crystal & case & functional & remark & result \\
\hline
amorphous ternary oxide containing gallium and zinc in a mole ratio of 2 to 1 & O atom (bonded to 3 Ga at 1.81 to 2.13 Å), defect-free, quenched sample 7 & HSE06 on r2SCAN geometries & such values missed their lab check; a learned potential made the glass; the sign means little, as η is near 1 & ¹⁷O QCC (C_Q) -4.04 MHz \\
amorphous multicomponent oxide with In, Ga and Zn cations in a mole ratio of 3:2:1 & In atom (bonded to 4 O and 1 H; to 6 O without the defect; 1.88 Å from the defect) at an O vacancy holding two H (charge 0; as two H on metals; the missing O was bonded to 3 In and 1 Ga; nearest metals In at 2.1 Å, Ga at 2.2 Å, In at 2.4 Å, In at 2.4 Å and Ga at 3.7 Å) & r²SCAN & not checked against measurements; a learned potential made the glass; with the core hole its sign may differ & In 1s binding energy shift in the initial-state approximation, relative to the In mean in the pristine film -0.11 eV; initial-state In 1s core-level binding energy shift relative to the same atom in the defect-free structure 0.10 eV \\
prereaction complex for the insertion SiH₂Cl₂(g) + GeH₂(g) → GeH₂ClSiH₂Cl(g) & singlet & PW6B95-D3(BJ)//ωB97X-D3(BJ) & not checked against measurements & H − H(separated reactants) at 298 K -39.2 kJ/mol \\
clean NiAl(110) surface & N atom (bonded to 2 H and C, and to Al of the surface) of intact adsorbed EtNH2, coverage 1.08 per nm² & r2SCAN ΔSCF on r2SCAN+rVV10 geometries & not checked against measurements & core-level N 1s binding-energy shift (relative to N bonded to 2 H and C in gaseous EtNH2, after adding the adsorbate-free surface's work function) 0.21 eV; initial-state part of the N 1s shift (relative to N bonded to 2 H and C in gaseous EtNH2, after adding the adsorbate-free surface's work function) 3.05 eV; final-state (screening) part of the N 1s shift (relative to N bonded to 2 H and C in gaseous EtNH2, after adding the adsorbate-free surface's work function) -2.84 eV \\